First-principles data

formula	symmetry	system	functional	calculated band gap [eV]	observed
Cd5ZnS3Se3	P3m1	-0.5% biaxial strain parallel to (0001)	HSE06@PBE	1.47	-
Ge3Si3N8	Pm	+1.6% biaxial strain in the (001) plane, other dimensions held	HSE06@PBE	4.49	-
InGa2AlO6	R3	under +1.12% shear between [0001] and [11-20]	HSE06@PBE	4.33	-
Hf2Au	I4/mmm	-	PBE+SOC	0.00	-
MnFe3Pt2Pd2	Pmmm	-	RPBE	0.00	-
Hf3TiO8	P-43m	-	DFT (LDA)	3.44	-
anatase-type ZrO2	-	+1% [001] uniaxial strain	GW (G0W0@PBE)	5.70	ZrO2 (phase not stated): band gap = 5.8 eV (gate oxide)
GaAlBi2	P-4m2	in the GaAlSb2 lattice	LAK	0.00	-